Simulation summary

formula  space group  system  experiment  method  remark  average hole effective mass (HSE06) [m₀]
chalcopyrite AgAlSe2  -  carriers: both  -  HSE06 with spin-orbit coupling where it matters, averaged at 300 K  -  0.93
GeMoN4  R3m  -  -  HSE06 with spin-orbit coupling where it matters, averaged at 300 K, over all directions  -  0.58
tetragonal perovskite O3SnTi  -  -  -  HSE06 with spin-orbit coupling where it matters, averaged at 300 K  -  0.54
B2Be2F4H3N3  R3  -  -  HSE06 with spin-orbit coupling where it matters, averaged at 300 K, over all directions  -  0.96
As5Cd2Ga4InS5Zn3  Pm  -  -  HSE06 with spin-orbit coupling where it matters, averaged at 300 K, over all directions  -  0.26
O4SbV  I4_1/a  -  -  HSE06 with spin-orbit coupling where it matters, averaged at 300 K, over all directions  -  0.93
F13H8K6Mg7Na  Pmm2  carriers: holes  -  HSE06 with spin-orbit coupling where it matters, averaged at 300 K, over all directions  -  1.18
HgZnBe2Te4  Pmm2  carriers: both  -  HSE06 with spin-orbit coupling where it matters, averaged at 300 K, over all directions  -  0.35
GeTe  P2_13  carriers: holes  GeTe (R3m): hole mass 0.3 m_e (2e+20 carriers per cm³, density-of-states)  HSE06 with spin-orbit coupling where it matters, averaged at 300 K, over all directions  -  0.17
Ca4YAsS4  Immm  carriers: holes  -  HSE06 with spin-orbit coupling where it matters, averaged at 300 K, over all directions  -  0.54
AlAsBeSe  R3m  -  -  HSE06 with spin-orbit coupling where it matters, averaged at 300 K, over all directions  -  0.43
AgK4O4P  P2_1/m  carriers: holes  -  HSE06 with spin-orbit coupling where it matters, averaged at 300 K, over all directions  -  1.19
CaCuO2  Cmcm  -  -  HSE06 with spin-orbit coupling where it matters, averaged at 300 K  without spin-orbit coupling  1.04
MoP4Si  R3m  -  -  HSE06 with spin-orbit coupling where it matters, averaged at 300 K, over all directions  -  0.55
tetragonal scheelite BiO4V  -  -  -  HSE06 with spin-orbit coupling where it matters, averaged at 300 K, over all directions  -  1.20
Ba2Sr4PbFe4O10Br6  P-4m2  carriers: holes  -  HSE06 with spin-orbit coupling where it matters, averaged at 300 K, over all directions  without spin-orbit coupling  0.39
zinc-blende InP  -  -  hole mass 0.64 m_e  HSE06 with spin-orbit coupling where it matters, averaged at 300 K  -  0.54
As5BrSr8  I-4  -  -  HSE06 with spin-orbit coupling where it matters, averaged at 300 K, over all directions  -  0.72
AgCsTe  C2/m  carriers: both  -  HSE06 with spin-orbit coupling where it matters, averaged at 300 K, over all directions  -  0.52
N4SiSnZn2  Pmn2_1  -  -  HSE06 with spin-orbit coupling where it matters, averaged at 300 K, over all directions  -  1.16
Cd3STe2  Cc  -  -  HSE06 with spin-orbit coupling where it matters, averaged at 300 K, over all directions  -  0.55
NbO10V3  P-4m2  -  -  HSE06 with spin-orbit coupling where it matters, averaged at 300 K, over all directions  -  2.34
CdS3Se3Zn5  Pmm2  carriers: holes  -  HSE06 with spin-orbit coupling where it matters, averaged at 300 K  -  0.56
AuRb  Fm-3m  -  -  HSE06 with spin-orbit coupling where it matters, averaged at 300 K  -  0.77
antiperovskite GeOSr3  Pnma  carriers: both  -  HSE06 with spin-orbit coupling where it matters, averaged at 300 K  -  0.30
CSi  P-3m1  -  CSi (6H, P63mc): hole mass 1 m_e (single overall value)  HSE06 with spin-orbit coupling where it matters, averaged at 300 K, over all directions  -  1.03
AlGeO3  P-31m  carriers: both  -  HSE06 with spin-orbit coupling where it matters, averaged at 300 K, over all directions  -  0.70
As4Nb2O20WZr  Pm  -  -  HSE06 with spin-orbit coupling where it matters, averaged at 300 K, over all directions  -  2.50
GeO3Sn  R-3  -  -  HSE06 with spin-orbit coupling where it matters, averaged at 300 K, over all directions  -  0.57
alpha-Zn3P2  P42/nmc  carriers: both  -  HSE06 with spin-orbit coupling where it matters, averaged at 300 K  -  0.46
As2Se3  C2/m  -  -  HSE06 with spin-orbit coupling where it matters, averaged at 300 K, over all directions  -  0.61
In2Se3  Cmc21  carriers: both  -  HSE06 with spin-orbit coupling where it matters, averaged at 300 K, over all directions  -  0.71